r²SCAN predicts that antisite arsenic on the indium sublattice (AsIn) in CuAu-I ordered InGaAs2 (ordered alloy, lowest-energy configuration for each charge state) (remark: not checked against measurements) has a defect relaxation volume in charge state +2 at EF = E_VBM of -1.6 Å^3, a trace of the relaxation volume tensor for q = +2, EF at the CBM of 29.2 Å^3, a strain derivative of the defect formation energy, dE_f/dε, for biaxial tension in the (001) plane, q = +2, EF at the VBM of -78 meV/% and a sensitivity of the formation energy to tensile strain along [100] of the tetragonal unit cell with transverse directions stress-free, charge state +2, EF = VBM of -38 meV/%.
ωB97X-D3(BJ) gives gaseous AlH2(NCO)⁺ (doublet, cation of: dihydrido(isocyanato)aluminium) a charge on the Al atom from Hirshfeld population analysis (HPA) of 0.78 e, a partial charge per H atom (Hirshfeld) of -0.07 e, a Hirshfeld charge on the isocyanato ligand of 0.35 e, an Al Hirshfeld spin population of 0.03, an unpaired spin population on each hydrogen from Hirshfeld analysis of 0.06 and a Hirshfeld spin population on the isocyanato ligand of 0.86.
PBE0-D3(BJ)/SMD//B3LYP-D4 gives the P-O bond-breaking step in PSG wet etching by water alone (cluster model PO(OH)2-OPO(OH)2) (pure water, 3 explicit water molecules added, direct reaction, no adduct formed) (remark: this method missed its lab check; the change with temperature is unreliable) a log10(k_Eyring/s⁻¹) per bond at 80 °C in pure water of -3.2 and a log10(k_Eyring/s⁻¹) per bond at 160 °C in pure water of -0.2.
r2SCAN+rVV10 gives a shorted capacitor of wurtzite Al0.75Sc0.25N (0001) between Zr-ended ZrB2(0001) electrodes (8 cation planes thick, ordered alloy with zigzag chains of the rarer cation, AlB2-type ZrB2 strained to fit the film, abrupt single-domain model, at the interface that the polarization points toward) (remark: not checked against measurements) a height of the first electrode layer above the film's outermost cations of 2.49 Å, a buckling Δz of the first electrode plane of 0.07 Å, an areal charge density σ of the nearer electrode half from Bader analysis of 3.22 e/nm², an average net Bader charge of the outermost N in the film of -2.29 e and a greatest out-of-plane protrusion of the film's N atoms past its interfacial cation layer of -0.40 Å.
HSE06 on r2SCAN+rVV10 geometries predicts that a c-ZrO2 (111) slab in vacuum (Fm-3m, 4 cation layers) (clean surface, symmetry-constrained) (remark: not checked against measurements; keeps its phase only while its symmetry is held) has a surface formation energy (mean of both faces) of 0.97 J m⁻², an energy above the bulk monoclinic (P21/c) polymorph of 507.7 meV per cation and an absolute difference in E_vac between the top and bottom surfaces of 0.00 eV.
r2SCAN+rVV10 gives the reaction O(g) → O(surface) on O-covered Al(110) at a coverage of 6.7 O atoms/nm², starting from the clean surface (in-plane supercell area: 0.90 nm2) (remark: this method missed its lab check; a rebuilt layer, which a real surface needn't reach) a mean differential reaction energy over the range from zero to this coverage of -7.56 eV.
RPBE ΔSCF on r2SCAN+rVV10 geometries predicts that an O atom (in C6H5CoO; bonded to C) of the adsorbed product of the step CoCp(CO)2 → Co(C5H5)(CO)* + CO* on bare Ir(111) (coverage 0.98 per nm²) (remark: its lab check passed, but had no case like this; the product may have lower forms) has an O 1s core-electron binding energy (CEBE) from EF on a scale anchored to one measured line of 530.92 eV.
RPBE molecular dynamics predicts that one impact of a neutral 25 eV H atom on bare monoclinic HfO2(-111) (incident along the normal, aimed at a point 0.1 Å from the highest Hf atom, on a line that passes 1.69 Å from O at the top and 0.10 Å from Hf 0.9 Å below the top, slab at 0 K) (remark: not checked against measurements; one trajectory, not a mean) has an outgoing kinetic energy of the scattered hydrogen projectile of 24.46 eV and a retained energy fraction of reflected H of 97.8 %.